DFT results

## InGa3Al2N6 (P3m1), neutral In-on-Ga antisite (site 2 of 3), 36-atom cell, from the pure elements
PET-MAD-S 1.6+D3(BJ) (machine-learned potential) results
defect formation enthalpy ΔH_f: 1.40 eV

## Cs2RbI3 (I4/mmm), neutral Rb_{Cs} center, 30-atom supercell, elemental reference states
DFT (PBE) results
remark: doubtful: it includes the strain energy of another functional's geometry
defect formation enthalpy ΔH_f: 0.04 eV